We ran r2SCAN on Sn at the Zn position (Sn(Zn)) in Zn4SeS3 in P-43m (ordered alloy) and found that its closest tin–sulfur distance, charge state +2 is 2.41 angstrom and its magnitude of the Sn displacement from its lattice site for defect charge +2 is 0.04 angstrom.